Computed values

binary-encounter-Bethe (BEB) theory on G0W0 levels//ωB97X-D3(BJ) predicts that gaseous SiF2Br (name: bromodifluorosilyl radical) (remark: not checked against measurements) has a total cross section for ionization by electron impact at 10 eV of 0.00170 Å², a total cross section for ionization by electron impact at 12 eV of 0.171 Å², a total cross section for ionization by electron impact at 15 eV of 1.06 Å², a total cross section for ionization by electron impact at 20 eV of 2.79 Å², a total cross section for ionization by electron impact at 30 eV of 5.57 Å² and a total cross section for ionization by electron impact at 50 eV of 7.97 Å². DFT-r2SCAN predicts that In2O3 (Ia-3) with Br on 2.08% of the O sites (9.5×10²⁰ cm⁻³) (periodic array of neutral dopants, at the undoped r2SCAN lattice, no spin-orbit coupling) (remark: not checked against measurements) has a rigid-band E_F − E_CBM of the pure host at equal electron concentration of 1.207 eV and a D(E_F) for rigid bands of the pure host at matched electron density of 1.6e+21 per eV per cm³. r2SCAN+rVV10 gives the reaction Si-H* + Pt(acac)2 → Si-Pt(acac)* + Hacac (ligand exchange on a hydrogen-ended surface) on Si(100)-(2×1) with a monolayer of hydrogen (one H on every dimerized Si) (1.18 nm² cell) (remark: not checked against measurements) an E(pre-reaction complex) − E(surface) − E(gas-phase reactant) of -0.76 eV, a final-state energy with the by-product desorbed, referenced to the isolated reactants of -0.77 eV, an energy change on going from infinitely separated reactants to surface-bound products, before any desorb of -0.91 eV and an E_des of the gas-phase product of 0.14 eV. DFT-HSE06 gives an Y atom occupying an Al lattice site complexed with a Hf atom occupying an Al lattice site (Y_Al–Hf_Al) in wurtzite aluminum nitride in P63mc, hexagonal (charge -1, spin 1, about Cs symmetry, nucleus: Al with 4 N at 1.82 to 1.90 Å, 5.47 Å from the atom with the most spin, mean of 2 alike) (remark: the isotropic part lacks core polarization) a principal ²⁷Al hyperfine coupling of smallest magnitude of 13.3 MHz, an intermediate-magnitude principal value of the ²⁷Al hyperfine tensor of 13.5 MHz and a principal ²⁷Al hyperfine coupling of largest magnitude of 15.5 MHz. RPBE on r2SCAN geometries predicts that an In atom occupying a Ru lattice site (In_Ru) in ruthenium aluminide (RuAl) in Pm-3m, cubic (rich limits set by the pure elements or spontaneous vacancies, ignoring other compounds) (remark: not checked against measurements) has a solution energy of In under Ru-rich conditions, relative to bulk In of 1.24 eV and a solution energy of In under Al-rich conditions, relative to bulk In of -0.02 eV. rev-vdW-DF2//r2SCAN+rVV10 predicts that the reaction Al* + 3 F* + 2 iPrOH(g) → Al vacancy + AlF(OiPr)2(g) + 2 HF(g) at a top Al atom (originally bonded to 3 O and 3 F) on fluorinated α-Al2O3(0001), with 15.3 F per nm² (1.37 nm² cell) (remark: r2SCAN+rVV10 missed its lab check on which materials etch) has an overall ΔE per removed atom of 4.93 eV. RPBE//rev-vdW-DF2 gives CH3 adsorbed on the Si-terminated (111) face of NiSi2 after preadsorption of 1.7 PF3 species per nm² (1.15 nm² cell) (remark: the same calculation in rev-vdW-DF2 missed its lab check on clean surfaces; an adsorbed state may be short-lived) an adsorption energy (negative values indicate binding) of -2.37 eV and a weakening of adsorption relative to the clean surface (positive if weaker) of -0.08 eV. ωB97X-D3(BJ) predicts that the transition state of the gas-phase protolysis TaCp(CO)4 + CH3OH → Ta(CH3O)(CO)4 + CpH (singlet path) has an unsigned imaginary frequency ν_i of 992 cm^-1 and an overall charge on the first reactant's atoms by Hirshfeld (stockholder) partitioning of 0.02 e.